First-principles data

compound; space group; system; functional; remark; electron effective mass [m_0]; experiment
HfZrO4; Pmmn; -1.5% biaxial strain in the (001) plane; r2SCAN; -; 1.07; -
Sc4InAl2GaN8; P2/m; +2% axial strain in the [010] direction; PBEsol; -; 0.28; -
CdZn4S4Se; R3m; -; PBEsol; -; 0.14; -
Ca2ZrGeO6; Amm2; -; LDA; -; 0.42; -
Ge3Si7; R3m; -; PBE; -; 0.28; -
Ge7Si3; R3m; at 0.5 GPa; LDA; -; 0.26; -
C; Fd-3m; at 6 GPa; LDA; -; 0.40; C (diamond, Fd-3m) at ambient pressure: electron mass = 0.386 m_e (single crystal, conductivity, time-resolved cyclotron resonance)
Li2H2SbCl; Pm; -; vdW-DF; -; 0.10; -
SrCaTe2; R-3m; -; PBE; -; 0.37; -
Ge2Sb2STe4; R3m; -; vdW-DF-C09; -; 0.20; -
WMoSSe3; Pmn2_1; (010) biaxial strain, ε = +0.5%; PBE+D3(BJ); doubtful; 0.55; -
Sc2GaAlO6; R3; -; PBEsol; -; 0.69; -